{"compound": "amorphous oxide of Ga and Zn in the atomic ratio 2:1", "system": "Ga atom (bonded to 4 O at 1.81 to 1.94 Å) (the higher in coupling of 2 such), melt-quench model no. 7, without defects", "method": "LAK on r²SCAN geometries", "remark": "such values missed their lab check; a learned potential made the glass", "quadrupole coupling C_Q of ⁷¹Ga [MHz]": 21.2}
{"compound": "Ga dangling bond (backed by three N) after Br addition, near the interface of SiO2 on the polar faces of GaN", "system": "0.7 Å from the SiO2/Ga-face GaN(0001) interface (interface 1), on the GaN side", "method": "TASK", "remark": "one site in one model; one charge is only metastable; a lower structure may be missing; the passivant also bonds to other atoms; a nearby site is lower; a lower state of another sort isn't counted; the same calculation in HSE06 missed its lab check", "transition level above valence band of GaN (+2/+1) [eV]": -0.07}